Computed values

Crystal	System	Functional	Remark	Isotropic hyperfine parameter a(⁶⁹Ga) [MHz]	Anisotropic part (A∥ − a_iso)/2 of the ⁶⁹Ga hyperfine interaction [MHz]
gallium nitride GaN	ruthenium interstitial (Ru_i), charge +1, spin 1/2, about Cs symmetry, nucleus: Ga with 4 N at 1.84 to 2.14 Å and 1 Ru at 2.28 Å, 2.28 Å from the atom with the most spin, mean of 2 alike	DD-PBE0 on HSE06 geometries	this charge is never the stable one; the isotropic part lacks core polarization	-16.9	3.07